Simulation summary

1. Mo2N (I41/amd), Si on Mo's site: PBEsol on r2SCAN geometries (remark: not checked against measurements; the host's order may not be its lowest; the perfect host can distort, which makes this less sure; may not be converged with the cell's size) heat of solution of silicon (references: bulk Si and bulk Mo) 0.45 eV
2. amorphous SiBCN with 8 at.% H (Si$_{28}$B$_{24}$N$_{54}$C$_8$H$_{10}$ model), one Kr atom, at one cell's lowest site, centred 2.99 Å from the nearest atom of the undisturbed glass, closest contact Kr to H 2.99 Å: r2SCAN+rVV10 (remark: not checked against measurements; the glass is a bond-switching model) ΔE$_{sol}$ (free gas → dissolved state, negative if exothermic) -0.32 eV, ΔZPE of dissolution 0.01 eV
3. hexagonal osmium (P6$_3$/mmc, #194), O–vacancy complex, O next to 3 Os, including the vacancy's formation, O taken from H2O with release of H2: RPBE on rescaled r2SCAN geometries (remark: not checked against measurements) solution energy without ZPE correction 4.94 eV, solution energy including r2SCAN zero-point energy 4.74 eV
4. amorphous SiO2 of low density, one H2O molecule, at one cell's lowest site, centred 3.02 Å from the nearest atom of the undisturbed glass, closest contact H to O 2.21 Å: PBE0-D3(BJ) on r2SCAN+rVV10 geometries (remark: not checked against measurements; the glass is a bond-switching model) ΔE$_{sol}$ (free gas → dissolved state, negative if exothermic) -0.44 eV